When the reaction Si3H8(g) → SiH(SiH3)2* + H* (dissociative adsorption; SiH(SiH3)2 goes to the Sn atom and H to the Ge atom) at the two atoms of one dimer (bare Ge and bare Sn) on clean Ge(001)-2×1 (2.56 nm² cell) is calculated with r2SCAN+rVV10 (remark: this method missed its lab check on barriers; a lower path may exist; the saddle covers only part of the step), the activation barrier (from the adsorbed state) is 0.51 eV and the transition-state energy (relative to the separated reactants) is -0.20 eV.
When an O atom (bonded to 3 Ga; 3.30 Å from the defect) at an O vacancy (charge +2; the missing O was bonded to 3 Ga; nearest metals Ga at 2.2 Å, Ga at 2.4 Å, Ga at 2.5 Å, Ga at 2.5 Å and Ga at 2.8 Å) in a-GaZnO (Ga:Zn = 5:1) is calculated with HSE06 on r2SCAN geometries (remark: such values missed their lab check; a learned potential made the glass; includes a lasting rearrangement of the glass), the quadrupole coupling C_Q of ¹⁷O is 6.73 MHz.
We ran DD-PBE0 on HSE06 geometries on the Cl_O–V_O center in monoclinic ZrO2 (P2_1/c, monoclinic) (charge 0, spin 1/2, on the O site with 3 Zr at a mean 2.09 Å and the O site with 3 Zr at a mean 2.09 Å, about C1 symmetry, nucleus: O with 4 Zr at 2.14 to 2.27 Å, 3.78 Å from the atom with the most spin) and found that its isotropic ¹⁷O hyperfine coupling a is -1.41 MHz, its axial ¹⁷O hyperfine coupling b (A∥ = a + 2b) is -2.46 MHz, its quadrupole coupling eQVzz/h of ¹⁷O is -0.54 MHz and its net spin on the atom (in its Voronoi cell) is 0.031 electrons.
We ran r2SCAN on r2SCAN+rVV10 geometries on 2H-phase MoSe2 (P63/mmc) with 1% I-for-Se substitution (dopant concentration 3.2×10²⁰ cm⁻³) (neutral dopants periodically arranged in the layered bulk, cell fixed to the undoped r2SCAN+rVV10 one, spin-orbit interaction omitted) (remark: not checked against measurements) and found that its Fermi level above the conduction band edge (undoped host with as many electrons in rigid bands) is 0.083 eV and its density of states at the Fermi level (undoped host with as many electrons in rigid bands) is 6.1e+21 per eV per cm³.
When HfO2 in the non-polar Pbcn orthorhombic phase with Sr at 3.12% of the cation sites and O vacancies at 1.56% (charge-compensating) plus 3.12% (uncompensated) of the O sites (zero stress, one Hf31SrO61 special quasirandom structure (SQS)) is calculated with r²SCAN (remark: not checked against measurements; an electronic state is unsure), the energy relative to the polar Pca21 phase is 59.2 meV per formula unit.
When SiH4 on CoSi2(111), Si-terminated, precovered with iPr-amd (1.3 nm⁻²) (1.49 nm² cell, iPr-amd: N,N'-diisopropylacetamidinate) is calculated with rev-vdW-DF2, the net Bader charge on the adsorbate is 0.00 e, the work function change on adsorption is 0.06 eV and the highest harmonic wavenumber of the adsorbate is 2182 cm-1.
When inward diffusion of F at the Rh(110) surface (1.6 F atoms/nm², from its most stable site up to 2.15 Å deep to that 2.15 to 4.3 Å deep) is calculated with RPBE on rescaled rev-vdW-DF2 geometries (remark: not checked against measurements; a host atom moved far off its site), the overall barrier (without zero-point energy) is 1.24 eV.
When the Ge_Al–Si_Al center in corundum (Al2O3) (charge -1, spin 1/2, about C3 symmetry, nucleus: Al with 6 O at 1.84 to 2.01 Å, 4.47 Å from the atom with the most spin, mean of 3 alike) is calculated with HSE (remark: this charge is never the stable one; the isotropic part lacks core polarization), the principal ²⁷Al hyperfine value (smallest in size) is 4.63 MHz, the principal ²⁷Al hyperfine value (middle in size) is 4.87 MHz and the principal ²⁷Al hyperfine value (largest in size) is 6.46 MHz.
We ran r2SCAN+rVV10 on an As dangling bond backed by two Ga and one As, near the Al2O3/As-terminated GaAs(001) interface (1.6 Å into the GaAs from interface 2, the lower As-terminated (001) face of GaAs against Al2O3, total charge 0, reaction: As-H + H′2 → As-H′ + HH′) (remark: one path at one site in one model; an end point may not be fully relaxed; the path dips below its end; not checked against measurements) and found that its reaction energy (final less initial state) is 0.00 eV.
We ran r2SCAN on HSE06 geometries on the Mg_B–Si_B center in h-BN (at the measured lattice, charge +1, spin 1/2, about C1 symmetry, nucleus: N with 2 B at 1.43 to 1.44 Å and 1 Mg at 2.00 Å, with the most spin) and found that its quadrupole coupling eQVzz/h of ¹⁴N is 3.72 MHz and its net spin on the atom (in its Voronoi cell) is 0.638 electrons.
When an In atom (bonded to 6 O; 3.31 Å from the defect) at an O vacancy (charge 0; the missing O was bonded to 1 In and 3 Zn; nearest metals Zn at 1.9 Å, In at 2.2 Å, Zn at 2.3 Å, Zn at 2.3 Å and In at 3.3 Å) in a-InZnO (In:Zn = 2:1) is calculated with r²SCAN (remark: not checked against measurements; a learned potential made the glass; includes a lasting rearrangement of the glass; with the core hole its sign may differ), the initial-state In 1s binding-energy shift (relative to its element's mean in the defect-free film) is -0.32 eV and the initial-state In 1s binding-energy shift (relative to the same atom without the defect) is -0.15 eV.
When the N_O defect near the Al2O3-on-Al0.25Ga0.75N(0001) interface (interface 2 between Al0.25Ga0.75N (N face, (000-1)) and amorphous Al2O3, 4.5 Å into the Al2O3, 3 Al nearest neighbours) is calculated with r²SCAN (remark: one site in one model; the same calculation in HSE06 missed its lab check), the effective correlation energy U (charge 0) is 0.79 eV.